First-principles data

HISS predicts that Ca₂LaSc (space group P4mm) (at the lattice parameters of Ca₂LaY) has a D(E) averaged from about 0.2 eV below to about 0.2 eV above EF of 0.794 states/eV per atom and a Fermi-surface average of vF of 1.481 10⁵ m/s.

MS-B86bl gives TaMoPt₂ (space group Cmmm) a D(E) averaged from about 0.2 eV below to about 0.2 eV above EF of 0.687 states/eV per atom and a Fermi-surface average of vF of 3.997 10⁵ m/s.

DFT (LDA) predicts that Ru₅Ag₃ (space group Amm2) has a D(E) averaged from about 0.2 eV below to about 0.2 eV above EF of 1.085 states/eV per atom.

DFT-r2SCAN predicts that Ti3TaGa2N2 (space group P3m1) has a D(E) averaged from about 0.2 eV below to about 0.2 eV above EF of 0.444 states/eV per atom.

DFT-PBEsol gives Al4AsSbBi2 (space group P2/m) (at 1 GPa) a D(E) averaged from about 0.2 eV below to about 0.2 eV above EF of 0.429 states/eV per atom.

WC predicts that Ti2TaZrN4 (space group I4/mmm) has a D(E) averaged from about 0.2 eV below to about 0.2 eV above EF of 0.420 states/eV per atom.

DFT-HSE06 gives Ni2B (space group I4/mcm) (+2.4% uniaxial strain along [001]) a D(E) averaged from about 0.2 eV below to about 0.2 eV above EF of 0.360 states/eV per atom, a strain-induced change in total energy of 4.098 meV per atom and a longitudinal stress in uniaxial tension (+) or compression (−) of 6.657 GPa.

SCAN+rVV10 gives W₂Ru₃Ir₃ (space group Amm2) a D(E) averaged from about 0.2 eV below to about 0.2 eV above EF of 0.452 states/eV per atom.

DFT-r2SCAN gives WNi₂ (space group Immm) ((001) biaxial strain, ε = +1%) a D(E) averaged from about 0.2 eV below to about 0.2 eV above EF of 0.570 states/eV per atom, a Fermi-surface average of vF of 4.406 10⁵ m/s, a strain-induced change in total energy of 3.940 meV per atom and a mean in-plane stress (negative in compression) of 5.104 GPa.

rVV10 gives MnFeTe₂ (space group P4̄m2) (remark: doubtful: the cells may be in different spin or electronic states, so their differences needn't come from the stated change) a D(E) averaged from about 0.2 eV below to about 0.2 eV above EF of 0.505 states/eV per atom, a Fermi-surface average of vF of 3.693 10⁵ m/s, a spin polarization around the Fermi energy of 28.51 %, a shear modulus (VRH average) of 23.33 GPa, a VRH Young's modulus of 59.16 GPa and an elastic constant C11 of 92.08 GPa.

DFT-PBEsol gives SrGdAu₂Ga₂ (space group P3̄m1) a D(E) averaged from about 0.2 eV below to about 0.2 eV above EF of 0.598 states/eV per atom, a spin polarization around the Fermi energy of -14.60 % and a largest local magnetic moment (spin contribution) of 6.971 Bohr magnetons.

DFT-HSE06 gives GaAl₃N₂As₂ (space group P3m1) (at the lattice parameters of GaAl₃N₂P₂) a D(E) averaged from about 0.2 eV below to about 0.2 eV above EF of 0.057 states/eV per atom.

r2SCAN+SOC gives MnCoSi₄ (space group P4/mmm) a D(E) averaged from about 0.2 eV below to about 0.2 eV above EF of 0.510 states/eV per atom, a largest local magnetic moment (spin contribution) of 0.658 Bohr magnetons and a magnitude of the largest atomic orbital magnetic moment of 0.019 Bohr magnetons.

rev-vdW-DF2 predicts that Hf₂WPd (space group P4/mmm) (uniaxial [110] strain of +4.5%) has a D(E) averaged from about 0.2 eV below to about 0.2 eV above EF of 0.736 states/eV per atom, a Fermi-surface average of vF of 4.018 10⁵ m/s, a strain-induced change in total energy of 20.34 meV per atom and a longitudinal stress in uniaxial tension (+) or compression (−) of 7.550 GPa.

HISS gives Ni₂RhAl (space group P4/mmm) (at the lattice parameters of Pt₂RhAl) a D(E) averaged from about 0.2 eV below to about 0.2 eV above EF of 0.290 states/eV per atom, a spin polarization around the Fermi energy of -23.53 % and a largest local magnetic moment (spin contribution) of 0.981 Bohr magnetons.

HISS predicts that AgAuSn (space group I4mm) has a D(E) averaged from about 0.2 eV below to about 0.2 eV above EF of 0.240 states/eV per atom and a Fermi-surface average of vF of 12.26 10⁵ m/s.

DFT-PBEsol gives MoRuNi₂ (space group I4̄m2) a D(E) averaged from about 0.2 eV below to about 0.2 eV above EF of 1.010 states/eV per atom, a Fermi-surface average of vF of 2.653 10⁵ m/s, a shear modulus (VRH average) of 112.3 GPa, a VRH Young's modulus of 297.2 GPa, an elastic constant C11 of 356.5 GPa and an elastic constant C12 of 243.3 GPa.

DFT (LDA) gives HfCo₂ZnGe₂ (space group P3̄m1) a D(E) averaged from about 0.2 eV below to about 0.2 eV above EF of 0.702 states/eV per atom.

DFT (LDA) predicts that TiMo₅Si₄ (space group P4/mmm) has a D(E) averaged from about 0.2 eV below to about 0.2 eV above EF of 0.894 states/eV per atom.

mBEEF gives SrPt₃In₂ (space group P6/mmm) a D(E) averaged from about 0.2 eV below to about 0.2 eV above EF of 0.284 states/eV per atom.

DFT-PBEsol gives SrFeCoP2 (space group I-4m2) a D(E) averaged from about 0.2 eV below to about 0.2 eV above EF of 0.440 states/eV per atom, a shear modulus (VRH average) of 65.58 GPa, a VRH Young's modulus of 162.2 GPa, an elastic constant C11 of 241.1 GPa, an elastic constant C12 of 73.05 GPa and an elastic constant C13 of 62.17 GPa.

DFT-PBEsol gives Ga₂SbSe (space group P4/mmm) a D(E) averaged from about 0.2 eV below to about 0.2 eV above EF of 0.334 states/eV per atom.

DFT-PBEsol predicts that HfAu (space group Pmma) has a D(E) averaged from about 0.2 eV below to about 0.2 eV above EF of 0.999 states/eV per atom, a Fermi-surface average of vF of 3.533 10⁵ m/s, an orientationally averaged unscreened plasma frequency of 4.867 eV and a ρ0λ averaged over transport directions of 9.581 10⁻¹⁶ Ω m².

optB88-vdW gives Ti₃Cu₄Si₂ (space group P6̄2m) a D(E) averaged from about 0.2 eV below to about 0.2 eV above EF of 0.514 states/eV per atom.